cubic indium phosphide (F-43m), Si on P's site at the In core of the 30° Shockley partial, Burgers vector 1/6⟨112⟩, line along ⟨110⟩, glide plane (111), core structure: glide set, with its core atoms paired along the line, one defect per 16.7 Å of line | DFT (r2SCAN) (remark: this method missed its lab check in Si; includes the potential of a charged line, which depends on the cell) | binding energy to the dislocation, positive if they attract, Fermi level 65% of the way up the gap, charge +1 at the core and -1 in the bulk: 0.43 eV | binding energy to the dislocation in charge state -1 (positive = attractive): 0.15 eV
cubic gallium arsenide (F-43m), interstitial Ni at the Ga core of the 90° Shockley partial, Burgers vector 1/6⟨112⟩, line along ⟨110⟩, glide plane (111), core structure: glide set, with the double-period reconstruction, one defect per 16.0 Å of line | dielectric-dependent r2SCAN hybrid on r2SCAN geometries (remark: the same calculation in r2SCAN missed its lab check in Si; includes the potential of a charged line, which depends on the cell) | binding energy to the dislocation (positive = attractive) for a mid-gap Fermi level, charge state +1 at the core and 0 in the bulk: 1.00 eV
hexagonal silicon carbide (P63mc), W on Si's site at the Si core of the basal 30° Shockley partial, 4H polytype, Burgers vector 1/3⟨1-100⟩, line along ⟨11-20⟩, glide plane (0001), core structure: glide set, with its core atoms paired along the line, one defect per 12.3 Å of line | HSE06 on r2SCAN geometries (remark: the same calculation in r2SCAN missed its lab check in Si) | binding energy to the dislocation in charge state +1 (positive = attractive): 0.85 eV | binding energy to the dislocation in charge state +2 (positive = attractive): 0.60 eV | binding energy to the dislocation in charge state 0 (positive = attractive): 0.79 eV
cubic silicon (Fd-3m), V on Si's site at the 90° Shockley partial, Burgers vector 1/6⟨112⟩, line along ⟨110⟩, glide plane (111), core structure: glide set, with the single-period reconstruction, one defect per 15.4 Å of line | DFT (r2SCAN) (remark: this method missed its lab check; the clean core has a lower form, which was corrected for) | defect–dislocation binding energy at EF = EV + 0.08 eV, positive for attraction: 1.44 eV | defect–dislocation binding energy at EF = EV + 0.59 eV, positive for attraction: 1.10 eV